Relaxed structures from a DFT study of BF3 adsorbed on bare AlN(10-10)

They can include metastable forms and reference structures, such as a clean host or a free molecule. Learned potentials proposed many of the starting structures, and made any amorphous part.

A slab (Al48BF3N48), relaxed in r2SCAN+rVV10 with the first 48 atoms held:
100
Lattice="10.556 0 0 -4.6852 8.7729 0 0 0 26" pbc="T T F"
N 8.3 0.931 5.001
N 0.482 2.393 5
N 3.22 3.856 5
N 5.958 5.318 5
N -1.861 6.78 5
N 0.877 8.242 5
Al 1.306 0.851 5.201
Al 4.044 2.313 5.201
Al 6.782 3.775 5.202
Al -1.037 5.237 5.201
Al 1.701 6.699 5.201
Al 4.439 8.161 5.201
Al 6.656 0.716 5.763
N 3.024 0.928 5.84
Al -1.162 2.178 5.763
N 5.762 2.39 5.841
Al 1.576 3.64 5.763
N -2.057 3.853 5.841
Al 4.313 5.102 5.763
N 0.681 5.315 5.84
Al -3.505 6.564 5.763
N 3.419 6.777 5.84
Al -0.767 8.026 5.763
N -4.399 8.239 5.84
N 6.92 0.221 7.64
N -0.898 1.683 7.64
N 1.84 3.146 7.64
N 4.577 4.608 7.64
N -3.241 6.07 7.64
N -0.503 7.532 7.64
Al -0.009 0.019 7.68
Al 2.728 1.482 7.68
Al 5.466 2.944 7.681
Al -2.352 4.406 7.681
Al 0.386 5.868 7.68
Al 3.123 7.33 7.68
Al 5.277 0.003 8.512
N 1.644 0.218 8.535
Al 8.015 1.465 8.512
N 4.381 1.681 8.535
Al 0.197 2.927 8.512
N 7.119 3.143 8.536
Al 2.934 4.389 8.512
N -0.699 4.605 8.535
Al 5.673 5.851 8.512
N 2.038 6.067 8.535
Al -2.146 7.314 8.512
N 4.777 7.529 8.535
Al 1.369 0.732 10.344
N 8.287 0.95 10.324
Al 4.106 2.196 10.344
N 0.473 2.411 10.322
Al 6.846 3.662 10.347
N 3.212 3.877 10.324
Al -0.98 5.131 10.335
N 5.958 5.341 10.325
Al 1.759 6.583 10.346
N -1.871 6.8 10.317
Al 4.501 8.044 10.344
N 0.857 8.255 10.325
Al 6.63 0.746 11.178
N 3.006 0.961 11.211
Al 9.379 2.2 11.173
N 5.751 2.415 11.207
Al 1.565 3.664 11.173
N -2.046 3.878 11.231
Al 4.303 5.141 11.178
N 0.654 5.321 11.231
Al -3.514 6.614 11.199
N 3.404 6.799 11.207
Al -0.804 8.062 11.199
N -4.417 8.271 11.211
N 6.929 0.19 13.015
N -0.887 1.668 13.02
N 1.846 3.128 13.02
N 4.598 4.583 13.015
N -3.22 6.056 13.009
N -0.503 7.507 13.008
Al 2.742 1.421 13.094
Al 5.479 2.902 13.084
Al 8.162 4.375 13.055
Al 0.435 5.886 13.055
Al 3.151 7.296 13.084
Al -4.651 8.747 13.094
Al 5.206 0.108 13.659
Al 7.947 1.566 13.661
Al 0.162 2.992 13.667
Al 2.888 4.502 13.661
Al 5.625 5.969 13.66
N 4.388 1.659 13.841
N 7.129 3.111 13.826
N 2.059 6.041 13.827
N 4.79 7.511 13.841
N 1.657 0.192 13.858
Al -2.182 7.384 13.874
N -0.695 4.596 13.964
F -1.708 6.504 15.343
B -0.912 5 15.413
F -1.808 4.262 16.108
F 0.199 5.319 16.113

A slab (Al48BF3N48), relaxed in r2SCAN+rVV10 with the first 48 atoms held:
100
Lattice="10.556 0 0 -4.6852 8.7729 0 0 0 26" pbc="T T F"
N 8.3 0.931 5.001
N 0.482 2.393 5
N 3.22 3.856 5
N 5.958 5.318 5
N -1.861 6.78 5
N 0.877 8.242 5
Al 1.306 0.851 5.201
Al 4.044 2.313 5.201
Al 6.782 3.775 5.202
Al -1.037 5.237 5.201
Al 1.701 6.699 5.201
Al 4.439 8.161 5.201
Al 6.656 0.716 5.763
N 3.024 0.928 5.84
Al -1.162 2.178 5.763
N 5.762 2.39 5.841
Al 1.576 3.64 5.763
N -2.057 3.853 5.841
Al 4.313 5.102 5.763
N 0.681 5.315 5.84
Al -3.505 6.564 5.763
N 3.419 6.777 5.84
Al -0.767 8.026 5.763
N -4.399 8.239 5.84
N 6.92 0.221 7.64
N -0.898 1.683 7.64
N 1.84 3.146 7.64
N 4.577 4.608 7.64
N -3.241 6.07 7.64
N -0.503 7.532 7.64
Al -0.009 0.019 7.68
Al 2.728 1.482 7.68
Al 5.466 2.944 7.681
Al -2.352 4.406 7.681
Al 0.386 5.868 7.68
Al 3.123 7.33 7.68
Al 5.277 0.003 8.512
N 1.644 0.218 8.535
Al 8.015 1.465 8.512
N 4.381 1.681 8.535
Al 0.197 2.927 8.512
N 7.119 3.143 8.536
Al 2.934 4.389 8.512
N -0.699 4.605 8.535
Al 5.673 5.851 8.512
N 2.038 6.067 8.535
Al -2.146 7.314 8.512
N 4.777 7.529 8.535
Al 1.367 0.736 10.344
N 8.292 0.957 10.327
Al 4.107 2.203 10.347
N 0.474 2.409 10.313
Al 6.846 3.659 10.342
N 3.202 3.877 10.327
Al -0.979 5.129 10.328
N 5.952 5.337 10.326
Al 1.761 6.581 10.342
N -1.871 6.8 10.319
Al 4.495 8.047 10.346
N 0.865 8.258 10.325
Al 6.64 0.75 11.181
N 3.011 0.964 11.208
Al -1.153 2.2 11.203
N 5.756 2.42 11.221
Al 1.551 3.646 11.203
N -2.046 3.876 11.218
Al 4.293 5.134 11.18
N 0.655 5.32 11.22
Al -3.525 6.617 11.183
N 3.397 6.797 11.22
Al -0.799 8.072 11.183
N 6.134 8.27 11.208
N 6.933 0.198 13.025
N -0.878 1.695 13.024
N 1.819 3.136 13.022
Al 8.166 4.352 13.011
N 4.589 4.583 13.024
Al 0.449 5.87 13.015
N -3.219 6.036 12.999
N -0.487 7.496 12.999
Al 2.732 1.45 13.091
Al 5.486 2.909 13.101
Al 3.14 7.293 13.101
Al -4.671 8.771 13.091
Al 5.206 0.119 13.645
Al 5.616 5.974 13.644
Al 7.974 1.569 13.671
Al 2.87 4.481 13.671
N 1.665 0.178 13.81
N 4.388 1.663 13.842
Al -2.192 7.401 13.755
N 4.787 7.513 13.842
N 7.147 3.124 13.864
N 2.039 6.033 13.865
Al 0.227 2.873 13.968
N -0.704 4.612 13.975
B -1.01 5.131 15.241
F -1.665 6.416 15.322
F 0.432 2.517 15.576
F -0.834 4.683 16.449

A slab (Al48BF3N48), relaxed in r2SCAN+rVV10 with the first 48 atoms held:
100
Lattice="10.556 0 0 -4.6852 8.7729 0 0 0 26" pbc="T T F"
N 8.3 0.931 5.001
N 0.482 2.393 5
N 3.22 3.856 5
N 5.958 5.318 5
N -1.861 6.78 5
N 0.877 8.242 5
Al 1.306 0.851 5.201
Al 4.044 2.313 5.201
Al 6.782 3.775 5.202
Al -1.037 5.237 5.201
Al 1.701 6.699 5.201
Al 4.439 8.161 5.201
Al 6.656 0.716 5.763
N 3.024 0.928 5.84
Al -1.162 2.178 5.763
N 5.762 2.39 5.841
Al 1.576 3.64 5.763
N -2.057 3.853 5.841
Al 4.313 5.102 5.763
N 0.681 5.315 5.84
Al -3.505 6.564 5.763
N 3.419 6.777 5.84
Al -0.767 8.026 5.763
N -4.399 8.239 5.84
N 6.92 0.221 7.64
N -0.898 1.683 7.64
N 1.84 3.146 7.64
N 4.577 4.608 7.64
N -3.241 6.07 7.64
N -0.503 7.532 7.64
Al -0.009 0.019 7.68
Al 2.728 1.482 7.68
Al 5.466 2.944 7.681
Al -2.352 4.406 7.681
Al 0.386 5.868 7.68
Al 3.123 7.33 7.68
Al 5.277 0.003 8.512
N 1.644 0.218 8.535
Al 8.015 1.465 8.512
N 4.381 1.681 8.535
Al 0.197 2.927 8.512
N 7.119 3.143 8.536
Al 2.934 4.389 8.512
N -0.699 4.605 8.535
Al 5.673 5.851 8.512
N 2.038 6.067 8.535
Al -2.146 7.314 8.512
N 4.777 7.529 8.535
Al 1.37 0.734 10.341
N 8.283 0.953 10.327
Al 4.101 2.205 10.328
N 0.476 2.412 10.325
Al 6.842 3.657 10.342
N 3.209 3.875 10.319
Al -0.981 5.123 10.346
N 5.945 5.333 10.326
Al 1.762 6.585 10.344
N -1.869 6.806 10.327
Al 4.502 8.052 10.346
N 0.868 8.258 10.313
Al 6.632 0.721 11.203
N 3.034 0.952 11.219
Al 9.374 2.21 11.18
N 5.735 2.395 11.22
Al 1.556 3.692 11.183
N 8.478 3.873 11.221
Al 4.281 5.147 11.183
N 0.658 5.346 11.208
Al -3.52 6.599 11.18
N 3.406 6.813 11.207
Al -0.758 8.049 11.203
N -4.404 8.268 11.22
N 6.899 0.211 13.022
Al 2.69 1.428 13.012
N -0.886 1.659 13.024
Al 5.53 2.945 13.014
N 1.861 3.112 12.999
N 4.593 4.572 12.999
N -3.227 6.046 13.025
N -0.483 7.544 13.024
Al 8.221 4.369 13.101
Al 0.41 5.846 13.091
Al 3.128 7.298 13.091
Al -4.674 8.758 13.101
Al 0.14 3.05 13.644
Al 5.602 5.967 13.644
Al 7.951 1.557 13.671
Al -2.187 7.418 13.671
Al 2.888 4.477 13.755
N -0.688 4.589 13.842
N 2.06 6.027 13.81
N 4.784 7.511 13.842
N 1.671 0.2 13.864
N 7.119 3.109 13.865
N 4.377 1.688 13.975
Al 0.622 8.721 13.968
B 4.083 2.213 15.241
F 3.415 3.492 15.322
F 0.821 8.362 15.576
F 4.286 1.779 16.45

A slab (Al48BF3N48), relaxed in r2SCAN+rVV10 with the first 48 atoms held:
100
Lattice="10.556 0 0 -4.6852 8.7729 0 0 0 26" pbc="T T F"
N 8.3 0.931 5.001
N 0.482 2.393 5
N 3.22 3.856 5
N 5.958 5.318 5
N -1.861 6.78 5
N 0.877 8.242 5
Al 1.306 0.851 5.201
Al 4.044 2.313 5.201
Al 6.782 3.775 5.202
Al -1.037 5.237 5.201
Al 1.701 6.699 5.201
Al 4.439 8.161 5.201
Al 6.656 0.716 5.763
N 3.024 0.928 5.84
Al -1.162 2.178 5.763
N 5.762 2.39 5.841
Al 1.576 3.64 5.763
N -2.057 3.853 5.841
Al 4.313 5.102 5.763
N 0.681 5.315 5.84
Al -3.505 6.564 5.763
N 3.419 6.777 5.84
Al -0.767 8.026 5.763
N -4.399 8.239 5.84
N 6.92 0.221 7.64
N -0.898 1.683 7.64
N 1.84 3.146 7.64
N 4.577 4.608 7.64
N -3.241 6.07 7.64
N -0.503 7.532 7.64
Al -0.009 0.019 7.68
Al 2.728 1.482 7.68
Al 5.466 2.944 7.681
Al -2.352 4.406 7.681
Al 0.386 5.868 7.68
Al 3.123 7.33 7.68
Al 5.277 0.003 8.512
N 1.644 0.218 8.535
Al 8.015 1.465 8.512
N 4.381 1.681 8.535
Al 0.197 2.927 8.512
N 7.119 3.143 8.536
Al 2.934 4.389 8.512
N -0.699 4.605 8.535
Al 5.673 5.851 8.512
N 2.038 6.067 8.535
Al -2.146 7.314 8.512
N 4.777 7.529 8.535
Al 1.37 0.738 10.347
N 8.293 0.953 10.324
Al 4.1 2.207 10.335
N 0.483 2.417 10.325
Al 6.839 3.659 10.347
N 3.209 3.875 10.317
Al -0.974 5.12 10.344
N 5.938 5.33 10.325
Al 1.764 6.581 10.344
N -1.874 6.798 10.324
Al 4.502 8.044 10.344
N 0.868 8.26 10.322
Al 6.646 0.74 11.173
N 3.034 0.954 11.231
Al -1.173 2.216 11.178
N 5.735 2.396 11.231
Al 1.566 3.69 11.2
N 8.485 3.875 11.207
Al 4.277 5.138 11.199
N 0.664 5.347 11.212
Al 7.025 6.594 11.178
N 3.401 6.81 11.211
Al -0.781 8.049 11.173
N -4.41 8.264 11.207
N 6.926 0.203 13.021
N -0.877 1.659 13.015
N 1.86 3.131 13.008
N 4.578 4.582 13.008
N 7.324 6.039 13.015
N -0.492 7.517 13.021
Al 2.686 1.451 13.054
Al 5.515 2.961 13.055
Al -2.325 4.373 13.084
Al 0.429 5.823 13.094
Al 3.136 7.269 13.094
Al 5.874 8.751 13.084
Al 5.242 0.069 13.668
Al 7.968 1.578 13.661
Al 0.148 3.046 13.66
Al 5.601 5.957 13.66
Al -2.214 7.415 13.662
N 1.654 0.187 13.826
N 7.14 3.117 13.826
N -0.685 4.588 13.84
N 4.784 7.507 13.841
Al 2.897 4.459 13.874
N 2.053 6.04 13.858
N 4.385 1.673 13.964
F 3.368 3.576 15.342
B 4.168 2.08 15.413
F 3.28 1.337 16.111
F 5.281 2.408 16.109
